strontium praseodymium copper telluride (SrPrCuTe3) [Cmcm, no. 63] was studied in r2SCAN+rVV10, where its electron mass (along a) equals 0.29 m_e, its electron mass (along c) equals 0.94 m_e and its electron mass (along b) equals 1.1 m_e. Within r2SCAN meta-GGA, alpha-BeO is found to have an electron mass (in the ab plane) of 0.63 m_e and an electron mass (along c) of 0.55 m_e. iron oxide (Fe3O4) [Imma, no. 74] was studied in r2SCAN+U, where its electron mass (along b) equals 1.1 m_e, its electron mass (along a) equals 3.0 m_e and its electron mass (along c) equals 7.7 m_e. Within r2SCAN meta-GGA, brownmillerite Sr2In2O5 [Ima2, no. 46] is found to have an electron mass (along c) of 0.33 m_e, an electron mass (along a) of 0.33 m_e and an electron mass (along b) of 0.35 m_e. Rb5AuO2Se [P4/mmm, no. 123] was studied in r2SCAN+rVV10, where its electron mass (in the ab plane) equals 0.84 m_e and its electron mass (along c) equals 1.7 m_e. Within r2SCAN+rVV10, KCdGeAs2 [P-1, no. 2] is found to have an electron mass (at 19° from [01−1]) of 0.25 m_e, an electron mass (at 14° from [111]) of 0.47 m_e and an electron mass (at 17° from [1−10]) of 1.5 m_e. Within r2SCAN+U, barium bismuth cobalt oxide (BaBiCoO4) [P-1, no. 2] is found to have an electron mass (at 5° from b) of 16 m_e. Within r2SCAN+rVV10, rubidium copper silver phosphide (Rb4CuAgP2) [C2/m, no. 12] is found to have an electron mass (at 9° from c) of 0.27 m_e, an electron mass (along b) of 0.62 m_e and an electron mass (at 9° from the normal to the bc plane) of 0.72 m_e. Within r2SCAN+rVV10, LiSn2IBr4 [C2/m] is found to have an electron mass (at 20° from [101]) of 0.38 m_e, an electron mass (along b) of 0.63 m_e and an electron mass (at 2° from [10−1]) of 0.96 m_e. lithium manganese iron oxide (Li4MnFeO6) [C2, no. 5] was studied in r2SCAN+U, where its electron mass (at 3° from the normal to the ab plane) equals 5.0 m_e, its electron mass (along b) equals 5.1 m_e and its electron mass (at 3° from a) equals 8.4 m_e. CsPdPS4 [I4/mcm] was studied in r2SCAN+rVV10, where its electron mass (in the ab plane) equals 1.0 m_e and its electron mass (along c) equals 0.63 m_e. K2Os(NO)(NO2)2Cl3 [P2_1/m, no. 11] was studied in r2SCAN meta-GGA, where its electron mass (along b) equals 4.3 m_e, its electron mass (at 2° from c) equals 5.8 m_e and its electron mass (at 2° from the normal to the bc plane) equals 34 m_e. Within r2SCAN meta-GGA, K2RhF6 [P-3m1] is found to have an electron mass (in the ab plane) of 8.8 m_e. K3LaTe2O9 [P6_3/mmc, no. 194] was studied in r2SCAN meta-GGA, where its electron mass (in the ab plane) equals 0.70 m_e and its electron mass (along c) equals 0.56 m_e. Within r2SCAN+rVV10, C12H16F6N2O4V2 [P-1, no. 2] is found to have an electron mass (along a) of 13 m_e and an electron mass (at 8° from c) of 36 m_e. potassium sodium aluminum oxide (KNa2AlO3) [Pnma, no. 62] was studied in r2SCAN meta-GGA, where its electron mass (along b) equals 0.42 m_e, its electron mass (along c) equals 0.43 m_e and its electron mass (along a) equals 0.47 m_e. magnesium rhodium hydride (Mg2RhH5) [P4/nmm, no. 129] was studied in r2SCAN meta-GGA, where its electron mass (in the ab plane) equals 0.65 m_e and its electron mass (along c) equals 0.35 m_e. C14H12Cl2N2O2Os [C2/c, no. 15] was studied in r2SCAN+rVV10, where its electron mass (at 28° from [101]) equals 0.85 m_e and its electron mass (at 11° from [10−1]) equals 13 m_e. Within r2SCAN+rVV10, Tl2GeAs2S6 [P-3, no. 147] is found to have an electron mass (in the ab plane) of 0.39 m_e and an electron mass (along c) of 0.35 m_e. SBr3Cl [Pmn2_1, no. 31] was studied in r2SCAN+rVV10, where its electron mass (along c) equals 1.2 m_e and its electron mass (along a) equals 1.2 m_e. rubidium vanadium oxide (Rb2VO3) [Cmcm, no. 63] was studied in r2SCAN+U, where its electron mass (along c) equals 0.93 m_e, its electron mass (along b) equals 2.7 m_e and its electron mass (along a) equals 7.0 m_e. Rb2(H6TeO6)(SO4) [P2_1/c, no. 14] was studied in r2SCAN meta-GGA, where its electron mass (at 14° from c) equals 0.87 m_e and its electron mass (across that direction) equals 0.95 m_e. lanthanum palladium selenide (La5PdSe8) [I-4, no. 82] was studied in r2SCAN+rVV10, where its electron mass (in the ab plane) equals 5.9 m_e and its electron mass (along c) equals 24 m_e. magnesium vanadium oxide (MgV2O6) [P2_1, no. 4] was studied in r2SCAN meta-GGA, where its electron mass (along a) equals 1.2 m_e and its electron mass (along b) equals 1.4 m_e. Within r2SCAN+rVV10, Cs2SeCl2F4 [I4/mmm, no. 139] is found to have an electron mass (in the ab plane) of 42 m_e and an electron mass (along c) of 0.24 m_e. Co5(TeO3)4Cl2 [C2/c, no. 15] was studied in r2SCAN+U+rVV10, where its electron mass (along b) equals 7.1 m_e, its electron mass (at 9° from [101]) equals 23 m_e and its electron mass (at 3° from [10−1]) equals 36 m_e. Within r2SCAN meta-GGA, KNaSb2O4 [C2, no. 5] is found to have an electron mass (along b) of 0.54 m_e, an electron mass (at 19° from a) of 0.64 m_e and an electron mass (at 19° from the normal to the ab plane) of 1.4 m_e. Within r2SCAN meta-GGA, Ca2ScSbO6 [C2/m, no. 12] is found to have an electron mass (normal to the bc plane) of 0.61 m_e, an electron mass (along b) of 0.64 m_e and an electron mass (along c) of 0.74 m_e. Within r2SCAN meta-GGA, Gd2Zn2SbAsO2 [P4mm, no. 99] is found to have an electron mass (in the ab plane) of 0.20 m_e and an electron mass (along c) of 1.9 m_e. rubidium thallium bromide (Rb3Tl2Br9) [P-3m1, no. 164] was studied in r2SCAN+rVV10, where its electron mass (in the ab plane) equals 0.17 m_e and its electron mass (along c) equals 0.16 m_e. calcium cadmium phosphide (CaCd2P2) [P-3m1, no. 164] was studied in r2SCAN meta-GGA, where its electron mass (in the ab plane) equals 0.15 m_e and its electron mass (along c) equals 0.40 m_e. Within r2SCAN+rVV10, Rb2ICl [R-3m, no. 166] is found to have an electron mass (in the ab plane) of 0.41 m_e and an electron mass (along c) of 0.37 m_e.